Relaxed structures from a DFT study of Co on Al's site at the threading mixed (a+c) dislocation in AlN (P63mc)

They can include metastable forms and reference structures, such as a clean host or a free molecule. Learned potentials proposed many of the starting structures, and made any amorphous part.

The defect in the dipole's cell (Al335CoN336, net moment 2 μB), relaxed in r2SCAN:
672
Lattice="18.421 -18.8895 1.8583 18.7425 18.8895 -2.6399 0 0 9.9566" pbc="T T T"
N 16.703 11.747 -1.478
N 22.891 11.656 -1.55
Al 27.51 7.218 -1.396
N 19.827 11.699 -1.432
N 15.29 14.512 -1.378
Al 25.944 9.848 -1.266
N 18.456 14.422 -1.26
N 21.547 14.377 -1.29
Al 24.443 7.209 -1.068
Al 13.5 9.947 -1.147
Al 26.088 4.584 -1.02
Al 15.113 7.206 -0.996
Al 22.876 9.872 -0.999
Al 24.46 12.519 -1.023
N 20.376 17.098 -0.989
N 17.29 17.156 -0.986
Al 18.262 7.216 -0.882
Al 21.372 7.203 -0.905
Al 16.654 9.924 -0.943
Al 19.786 9.897 -0.894
Al 15.136 12.662 -0.942
Al 16.839 4.516 -0.793
Al 19.965 4.519 -0.761
Al 23.048 4.52 -0.828
Al 18.295 12.603 -0.803
Al 21.402 12.57 -0.829
Al 34.477 0.99 -0.669
Al 31.381 1.287 -0.687
Al 24.851 1.85 -0.653
Al 27.894 2.026 -0.743
Al 18.685 1.819 -0.57
Al 21.773 1.819 -0.589
Al 16.942 15.336 -0.617
Al 20.058 15.284 -0.589
Al 29.577 -0.485 -0.52
Al 23.594 -0.879 -0.366
Al 26.665 -0.801 -0.369
N 31.862 4.718 -0.403
Al 18.89 18.01 -0.292
Al 25.462 -3.563 -0.093
Al 9.437 0.452 -0.074
Al 33.372 3.727 -0.148
N 30.389 -4.28 -0.01
Al 6.545 0.776 0.048
N 7.092 4.415 -0.018
Al 28.651 -3.455 0.128
Al 3.485 0.866 0.05
Al 27.194 -6.242 0.198
Al 13.18 -3.683 0.234
N 8.837 7.103 0.306
Al 5.425 3.537 0.381
N 29.079 4.59 0.43
N 10.375 4.272 0.482
N 27.463 7.227 0.483
N 10.41 9.922 0.466
Al 30.359 -6.123 0.555
N 8.714 -4.671 0.629
Al 8.617 3.434 0.599
N 25.905 9.872 0.618
Al 11.769 -6.375 0.707
Al 7.195 6.209 0.7
N 11.968 7.119 0.659
N 7.173 -7.283 0.792
Co 30.631 3.699 0.781
N 24.428 7.206 0.82
N 13.522 9.949 0.77
N 32.622 -1.577 0.895
N 26.08 4.556 0.859
Al 29.054 6.395 0.908
N 15.129 7.194 0.917
N 22.855 9.886 0.893
N 24.412 12.555 0.864
Al 10.262 -9.025 0.979
Al 10.27 -3.882 0.996
N 13.681 4.412 0.968
Al 10.364 6.126 1.046
N 18.273 7.209 1.022
N 21.372 7.2 0.991
Al 27.481 8.995 1.043
N 16.665 9.926 0.964
N 19.781 9.905 1.006
N 15.155 12.674 0.968
Al 32.219 -3.404 1.087
N 27.916 1.937 1.137
N 16.859 4.495 1.115
N 19.982 4.505 1.14
N 23.058 4.506 1.065
N 18.284 12.621 1.099
N 21.371 12.595 1.067
Al 8.744 -6.42 1.201
N 5.815 -4.579 1.161
N 34.492 1.035 1.238
N 31.414 1.417 1.22
N 24.871 1.823 1.247
Al 11.94 8.976 1.202
N 12.502 1.61 1.331
N 15.61 1.762 1.319
N 18.707 1.8 1.332
N 21.795 1.801 1.312
Al 25.997 6.342 1.33
N 20.01 15.318 1.312
N 16.904 15.358 1.287
N 29.55 -0.518 1.354
Al 27.636 3.72 1.429
Al 13.558 6.259 1.422
Al 24.413 8.983 1.377
Al 13.518 11.787 1.364
N 7.788 -1.971 1.493
N 20.531 -0.909 1.543
N 23.612 -0.901 1.534
N 26.67 -0.842 1.525
Al 12.164 3.439 1.544
Al 15.077 9.025 1.462
Al 22.908 11.651 1.538
N 4.716 -1.838 1.596
N 11.319 -1.332 1.632
N 14.355 -0.996 1.637
N 17.444 -0.919 1.575
Al 34.252 -0.798 1.586
Al 16.717 6.315 1.602
Al 19.843 6.312 1.641
Al 22.936 6.305 1.555
Al 18.222 9.014 1.583
Al 21.334 8.99 1.557
Al 16.69 11.729 1.591
Al 19.825 11.688 1.646
N 18.845 18.05 1.606
N 22.317 -14.388 1.702
N 19.198 -14.34 1.711
Al 7.377 -3.753 1.723
N 22.352 -3.62 1.745
Al 31.31 -0.498 1.743
Al 15.326 3.583 1.722
Al 24.629 3.633 1.662
N 33.348 3.797 1.734
Al 15.258 14.459 1.683
N 19.25 -3.615 1.76
N 25.485 -3.594 1.815
N 9.411 0.483 1.789
Al 18.456 3.614 1.783
Al 21.557 3.611 1.764
Al 18.434 14.393 1.813
Al 21.534 14.355 1.793
Al 18.828 -17.98 1.926
N 16.143 -14.27 1.856
N 20.929 -11.687 1.865
N 24.079 -11.735 1.929
N 22.551 -9.019 1.936
N 20.944 -6.317 1.88
N 24.07 -6.321 1.925
N 16.179 -3.634 1.866
N 6.553 0.815 1.938
N 3.504 0.894 1.949
Al 26.468 0.987 1.902
Al 29.564 1.397 1.909
N 17.83 -11.644 1.956
N 19.431 -8.992 1.954
N 17.846 -6.308 1.961
Al 4.384 -3.648 1.972
N 28.673 -3.468 2.027
Al 14.13 0.833 2.013
Al 17.202 0.897 1.997
Al 20.287 0.906 1.985
Al 23.376 0.917 1.955
Al 33.042 2.006 1.999
N 16.342 -8.978 2.122
N 25.698 -9.024 2.063
N 27.223 -6.256 2.108
N 13.154 -3.758 2.101
Al 17.272 17.119 2.088
Al 20.351 17.071 2.086
Al 20.723 -15.298 2.199
N 14.758 -11.603 2.222
N 14.781 -6.339 2.182
Al 19.024 -1.803 2.216
Al 22.109 -1.802 2.196
Al 25.2 -1.766 2.213
Al 28.298 -1.623 2.211
Al 11.171 0.522 2.177
Al 17.649 -15.259 2.271
Al 15.951 -1.824 2.286
Al 9.483 -1.489 2.33
Al 6.335 -1.021 2.272
Al 3.231 -0.927 2.323
N 5.447 3.572 2.288
Al 19.367 -12.582 2.436
Al 22.471 -12.617 2.418
N 13.267 -8.967 2.44
Al 20.821 -4.507 2.384
Al 23.943 -4.498 2.412
Al 12.9 -1.968 2.395
Al 20.983 -9.903 2.508
Al 19.408 -7.2 2.524
Al 22.511 -7.211 2.499
N 30.408 -6.13 2.478
Al 17.745 -4.506 2.455
N 8.629 3.435 2.489
N 30.32 3.698 2.528
Al 16.307 -12.535 2.613
Al 17.899 -9.879 2.608
Al 24.107 -9.929 2.557
Al 25.653 -7.192 2.609
N 11.716 -6.342 2.586
Al 27.123 -4.408 2.563
Al 8.187 1.592 2.645
Al 5.103 1.741 2.647
Al 2.02 1.8 2.644
N 7.223 6.227 2.61
N 11.725 -11.584 2.663
Al 16.347 -7.203 2.688
Al 14.722 -4.55 2.653
Al 31.919 4.627 2.741
Al 27.249 -9.944 2.756
N 10.143 -3.662 2.766
N 28.953 6.382 2.781
Al 14.838 -9.856 2.865
N 10.207 -8.995 2.859
Al 28.803 -7.115 2.872
N 27.424 8.983 2.929
Al 13.28 -12.501 3.006
Al 13.298 -7.206 3.006
N 32.167 -3.43 2.967
Al 7.096 4.375 3.044
N 10.42 6.127 2.969
N 8.688 -6.364 3.08
Al 11.704 -4.553 3.101
Al 30.429 -4.293 3.074
N 11.974 8.964 3.119
N 25.935 6.313 3.219
Al 11.793 -9.848 3.263
N 27.503 3.668 3.286
N 13.586 6.244 3.333
N 24.372 8.968 3.267
N 13.544 11.794 3.281
Al 10.263 -7.248 3.45
N 12.145 3.45 3.436
Al 8.808 7.09 3.366
N 15.095 9.022 3.374
N 22.89 11.657 3.429
N 34.216 -0.765 3.478
Al 29.026 4.664 3.48
N 16.713 6.302 3.507
N 19.818 6.295 3.541
N 22.892 6.281 3.45
N 18.22 9.013 3.487
N 21.313 8.983 3.453
Al 10.382 9.916 3.528
N 16.704 11.746 3.501
N 19.827 11.7 3.546
N 7.278 -3.668 3.589
N 31.289 -0.527 3.61
N 15.304 3.562 3.629
N 24.552 3.593 3.556
Al 10.423 4.3 3.569
Al 27.486 7.248 3.593
N 15.291 14.508 3.6
Al 8.832 -4.626 3.747
N 18.421 3.588 3.687
N 21.506 3.58 3.664
Al 11.95 7.129 3.719
Al 25.937 9.857 3.713
N 18.456 14.422 3.718
N 21.547 14.377 3.688
N 18.845 -17.948 3.828
N 26.432 0.949 3.806
N 29.538 1.342 3.813
Al 13.499 9.947 3.832
Al 7.221 -7.264 3.887
N 4.319 -3.603 3.864
N 14.103 0.799 3.909
N 17.166 0.864 3.897
N 20.244 0.872 3.887
N 23.33 0.878 3.856
N 33.021 2.048 3.877
Al 24.435 7.211 3.91
Al 32.625 -1.655 3.96
Al 13.658 4.454 4.029
Al 26.058 4.582 3.97
Al 15.113 7.206 3.982
Al 16.654 9.924 4.035
Al 22.874 9.874 3.979
Al 24.458 12.522 3.955
Al 15.136 12.661 4.037
N 20.376 17.098 3.989
N 17.29 17.155 3.992
N 20.738 -15.27 4.102
N 18.983 -1.836 4.115
N 22.071 -1.834 4.098
N 25.169 -1.803 4.115
N 28.257 -1.683 4.106
N 11.153 0.553 4.052
Al 18.261 7.216 4.097
Al 21.369 7.203 4.074
Al 19.785 9.897 4.085
Al 21.401 12.571 4.149
N 17.65 -15.226 4.168
N 15.91 -1.863 4.182
N 9.425 -1.383 4.233
N 6.278 -0.967 4.175
N 3.177 -0.882 4.223
Al 27.887 2.037 4.238
Al 16.838 4.516 4.186
Al 19.961 4.519 4.218
Al 23.036 4.521 4.152
Al 18.295 12.603 4.175
N 19.367 -12.561 4.333
N 22.483 -12.594 4.321
Al 5.828 -4.601 4.257
N 17.703 -4.534 4.35
N 20.792 -4.529 4.285
N 23.927 -4.519 4.32
N 12.881 -2.023 4.274
Al 34.483 0.981 4.311
Al 31.411 1.234 4.297
Al 24.848 1.849 4.325
N 20.979 -9.894 4.408
N 19.384 -7.208 4.42
N 22.503 -7.218 4.403
Al 12.503 1.675 4.401
Al 15.593 1.792 4.393
Al 18.685 1.819 4.408
Al 21.772 1.818 4.39
Al 16.942 15.336 4.361
Al 20.057 15.284 4.389
N 16.292 -12.509 4.501
N 17.879 -9.871 4.5
N 24.118 -9.923 4.465
N 25.663 -7.204 4.523
N 14.66 -4.585 4.537
N 27.122 -4.442 4.48
Al 29.573 -0.484 4.467
N 8.136 1.654 4.536
N 1.976 1.842 4.543
N 5.062 1.788 4.547
Al 17.363 -17.039 4.551
N 16.304 -7.214 4.577
Al 7.736 -2.045 4.592
Al 20.51 -0.891 4.62
Al 23.593 -0.881 4.613
Al 26.663 -0.804 4.61
N 31.842 4.66 4.613
N 27.277 -9.953 4.673
Al 4.686 -1.87 4.673
Al 11.289 -1.213 4.727
Al 14.341 -0.954 4.713
Al 17.428 -0.895 4.652
Al 18.89 18.01 4.686
Al 19.233 -14.372 4.791
Al 22.338 -14.417 4.776
N 14.799 -9.858 4.752
N 28.835 -7.133 4.79
Al 19.237 -3.598 4.839
Al 22.332 -3.601 4.819
Al 33.4 3.703 4.832
Al 16.191 -14.306 4.942
N 13.234 -12.489 4.891
Al 20.943 -11.7 4.942
N 13.241 -7.232 4.89
Al 25.461 -3.565 4.886
Al 9.437 0.452 4.903
Al 17.863 -11.66 5.041
Al 24.074 -11.747 4.998
Al 19.441 -8.99 5.035
Al 22.545 -9.017 5.01
Al 17.852 -6.296 5.044
Al 20.936 -6.305 4.958
Al 24.053 -6.305 4.998
N 11.62 -4.632 4.97
N 30.388 -4.281 4.967
Al 16.178 -3.608 4.951
Al 6.545 0.776 5.026
Al 3.486 0.865 5.029
N 7.093 4.415 4.96
N 11.74 -9.868 5.145
Al 25.678 -9.024 5.13
Al 28.652 -3.455 5.108
Al 16.37 -8.978 5.21
Al 27.194 -6.242 5.176
Al 13.18 -3.682 5.212
Al 14.815 -11.628 5.314
N 10.204 -7.276 5.33
Al 14.803 -6.32 5.276
N 28.972 4.657 5.324
N 8.837 7.103 5.284
Al 5.425 3.537 5.359
N 10.41 9.922 5.445
Al 13.313 -8.98 5.537
Al 30.359 -6.124 5.534
N 10.375 4.272 5.46
N 27.448 7.251 5.474
N 8.714 -4.667 5.608
Al 8.617 3.434 5.577
N 11.967 7.119 5.637
N 25.901 9.879 5.599
Al 11.768 -6.372 5.685
Al 30.538 3.853 5.663
Al 7.195 6.209 5.678
N 13.522 9.949 5.749
Al 11.784 -11.609 5.766
N 7.17 -7.277 5.769
N 24.419 7.21 5.796
N 24.41 12.558 5.843
N 32.624 -1.586 5.867
N 13.681 4.412 5.947
N 26.065 4.558 5.852
Al 29.028 6.404 5.894
N 15.128 7.194 5.895
N 16.664 9.927 5.943
N 22.852 9.888 5.871
N 15.154 12.676 5.947
Al 10.255 -9.016 5.956
Al 10.27 -3.877 5.975
N 23.051 4.507 6.045
Al 10.364 6.126 6.024
N 18.272 7.209 6.001
N 21.369 7.2 5.97
Al 27.476 9.01 6.03
N 19.78 9.905 5.985
N 21.37 12.596 6.046
N 5.814 -4.577 6.139
Al 32.221 -3.408 6.067
N 27.937 1.974 6.122
N 16.859 4.495 6.094
N 19.979 4.505 6.118
N 18.284 12.622 6.078
Al 8.742 -6.415 6.18
N 34.493 1.032 6.215
N 31.434 1.367 6.185
N 24.874 1.824 6.223
Al 11.94 8.976 6.18
N 29.55 -0.526 6.334
N 12.502 1.61 6.309
N 15.61 1.762 6.297
N 18.707 1.8 6.311
N 21.796 1.802 6.29
Al 25.986 6.35 6.309
Al 13.518 11.788 6.342
N 20.01 15.318 6.29
N 16.904 15.36 6.266
N 17.319 -16.997 6.448
Al 27.646 3.765 6.425
Al 13.558 6.259 6.401
Al 15.077 9.025 6.441
Al 24.409 8.985 6.356
N 7.788 -1.97 6.472
N 20.531 -0.909 6.521
N 23.613 -0.901 6.512
N 26.673 -0.835 6.503
Al 12.164 3.438 6.523
Al 22.932 6.306 6.535
Al 21.332 8.99 6.535
Al 22.907 11.652 6.517
N 4.716 -1.838 6.574
N 11.318 -1.333 6.61
N 14.355 -0.996 6.615
N 17.444 -0.92 6.553
Al 34.25 -0.8 6.564
Al 24.621 3.632 6.641
Al 16.717 6.315 6.58
Al 19.842 6.312 6.62
Al 18.221 9.015 6.562
Al 16.69 11.73 6.57
Al 19.824 11.688 6.625
N 18.846 18.05 6.585
N 22.318 -14.388 6.68
N 19.199 -14.34 6.687
Al 7.376 -3.751 6.702
N 19.25 -3.616 6.739
N 22.352 -3.619 6.724
Al 31.312 -0.51 6.726
Al 15.325 3.582 6.701
Al 21.554 3.611 6.744
N 33.388 3.784 6.698
Al 15.257 14.462 6.662
N 16.141 -14.271 6.826
N 20.93 -11.686 6.843
N 16.178 -3.635 6.844
N 25.486 -3.591 6.794
N 9.411 0.484 6.767
Al 18.455 3.613 6.762
Al 18.434 14.394 6.791
Al 21.534 14.356 6.771
Al 18.829 -17.981 6.906
N 24.079 -11.735 6.908
N 17.831 -11.646 6.933
N 19.431 -8.992 6.932
N 22.551 -9.019 6.914
N 17.846 -6.309 6.939
N 20.944 -6.317 6.858
N 24.071 -6.32 6.903
N 6.554 0.816 6.916
N 3.504 0.895 6.927
Al 23.379 0.917 6.933
Al 26.48 0.998 6.874
Al 29.588 1.401 6.898
N 25.698 -9.024 7.041
Al 4.383 -3.646 6.95
N 28.672 -3.469 7.006
Al 14.13 0.833 6.991
Al 17.202 0.897 6.975
Al 20.288 0.905 6.963
Al 33.035 2.004 6.982
N 16.342 -8.981 7.1
N 27.222 -6.256 7.086
N 13.155 -3.759 7.079
Al 17.272 17.121 7.066
Al 20.351 17.071 7.064
Al 17.652 -15.258 7.247
Al 20.724 -15.297 7.178
N 14.762 -11.612 7.198
N 14.781 -6.341 7.16
Al 19.024 -1.803 7.194
Al 22.11 -1.801 7.175
Al 25.203 -1.761 7.191
Al 28.298 -1.624 7.192
Al 11.171 0.521 7.155
Al 15.951 -1.825 7.264
Al 9.482 -1.486 7.308
Al 6.335 -1.02 7.251
Al 3.23 -0.926 7.301
N 5.448 3.572 7.266
Al 19.369 -12.582 7.415
Al 22.471 -12.617 7.396
N 13.268 -8.973 7.42
Al 17.745 -4.507 7.434
Al 20.821 -4.507 7.362
Al 23.943 -4.496 7.391
Al 12.9 -1.969 7.373
N 30.435 3.657 7.428
Al 20.984 -9.903 7.486
Al 24.107 -9.929 7.536
Al 19.408 -7.2 7.502
Al 22.511 -7.211 7.478
N 30.408 -6.129 7.456
Al 27.123 -4.408 7.542
N 8.63 3.436 7.467
Al 16.313 -12.539 7.593
N 11.721 -11.595 7.64
Al 17.9 -9.88 7.586
Al 25.653 -7.192 7.588
N 11.717 -6.343 7.564
Al 14.722 -4.552 7.631
Al 8.187 1.592 7.624
Al 5.103 1.742 7.625
Al 2.019 1.801 7.622
N 7.224 6.227 7.588
Al 27.249 -9.943 7.734
Al 16.347 -7.204 7.666
N 10.144 -3.663 7.747
Al 31.967 4.604 7.724
Al 14.839 -9.859 7.844
N 10.207 -8.996 7.837
Al 28.803 -7.115 7.85
N 28.986 6.324 7.778
N 32.165 -3.426 7.947
N 10.42 6.127 7.947
N 27.434 8.968 7.913
Al 13.29 -12.491 7.978
Al 13.299 -7.209 7.985
Al 7.096 4.376 8.022
N 8.688 -6.364 8.059
Al 11.705 -4.555 8.079
Al 30.429 -4.292 8.053
N 11.975 8.964 8.097
Al 11.792 -9.854 8.241
N 25.94 6.314 8.192
N 24.374 8.966 8.245
N 27.582 3.7 8.306
N 13.586 6.244 8.311
Al 8.808 7.09 8.345
N 13.544 11.795 8.26
Al 10.264 -7.248 8.428
N 12.145 3.45 8.415
N 22.897 6.282 8.43
N 15.095 9.022 8.352
N 21.314 8.983 8.431
N 34.218 -0.761 8.456
N 24.572 3.594 8.532
Al 10.424 4.3 8.547
Al 29.206 4.574 8.485
N 16.713 6.302 8.486
N 19.82 6.295 8.52
N 18.22 9.013 8.465
Al 10.382 9.916 8.506
N 7.279 -3.667 8.568
N 31.296 -0.509 8.598
N 15.304 3.562 8.608
N 21.513 3.581 8.643
Al 8.832 -4.627 8.725
N 18.424 3.589 8.666
Al 11.95 7.129 8.697
N 18.846 -17.949 8.807
N 4.318 -3.602 8.843
N 23.331 0.88 8.834
N 26.43 0.955 8.774
N 29.519 1.314 8.778
Al 7.219 -7.259 8.867
Al 32.627 -1.641 8.944
N 14.104 0.799 8.887
N 17.167 0.864 8.875
N 20.245 0.873 8.865
N 33.019 2.057 8.862
N 11.153 0.552 9.03
Al 13.659 4.454 9.007
N 20.742 -15.27 9.08
N 17.662 -15.226 9.142
N 18.983 -1.836 9.094
N 22.072 -1.833 9.076
N 25.17 -1.8 9.093
N 28.258 -1.688 9.089
Al 5.828 -4.599 9.236
N 15.91 -1.863 9.161
N 9.425 -1.382 9.211
N 6.277 -0.967 9.153
N 3.177 -0.881 9.202
N 19.37 -12.561 9.311
N 22.485 -12.594 9.299
N 17.704 -4.534 9.328
N 20.793 -4.529 9.263
N 23.928 -4.518 9.298
N 12.881 -2.023 9.253
N 20.98 -9.894 9.386
N 24.119 -9.923 9.444
N 19.385 -7.207 9.399
N 22.503 -7.217 9.382
Al 12.503 1.675 9.379
Al 15.593 1.792 9.372
Al 17.361 -17.038 9.528
N 16.3 -12.512 9.48
N 17.88 -9.871 9.478
N 25.663 -7.205 9.501
N 14.66 -4.586 9.516
N 27.121 -4.443 9.459
N 8.136 1.655 9.515
N 1.976 1.842 9.522
N 5.062 1.788 9.525
N 16.305 -7.215 9.555
Al 7.736 -2.044 9.57
Al 17.428 -0.895 9.63
Al 20.511 -0.891 9.598
N 27.277 -9.953 9.651
N 14.803 -9.861 9.729
Al 4.686 -1.87 9.651
Al 11.289 -1.213 9.705
Al 14.341 -0.954 9.691
Al 19.237 -14.373 9.77
Al 22.339 -14.417 9.754
N 13.252 -12.5 9.845
N 28.835 -7.133 9.769
Al 19.237 -3.598 9.817
Al 22.332 -3.6 9.797
Al 16.205 -14.31 9.925
Al 20.944 -11.699 9.921
N 13.241 -7.236 9.869
Al 20.936 -6.305 9.936
N 11.621 -4.636 9.948
Al 16.178 -3.609 9.929
Al 17.867 -11.66 10.02
Al 24.074 -11.747 9.976
Al 19.442 -8.99 10.014
Al 22.546 -9.016 9.988
Al 17.852 -6.296 10.022
Al 24.053 -6.305 9.976
N 11.744 -9.883 10.122
Al 25.678 -9.024 10.108
Al 16.371 -8.979 10.189
Al 14.819 -11.633 10.293
N 10.206 -7.283 10.308
Al 14.802 -6.321 10.254
Al 13.314 -8.986 10.514
Al 11.804 -11.631 10.743
N 17.319 -16.996 11.425
